Calculated properties

Crystal & Case & Method & Remark & Theoretical largest gap near E$_F$ [eV] & Theoretical HOMO-LUMO gap [eV] & experiment \\
\hline
CuAu-type CuInS$_2$ & Mo$_{In}$ center, 1 of 8 replaced & evGW0@r2SCAN & doubtful & 0.348 & 0.348 & undoped CuInS2 (chalcopyrite, I-42d): band gap = 1.53 eV (300 K) \\